Computed values

Crystal	Space group	Theory	Calculated energy band gap [eV]
LiSc2PaSe6	R3	r²SCAN+rVV10	1.76
ThSb2	P4/nmm	r²SCAN+rVV10	0.00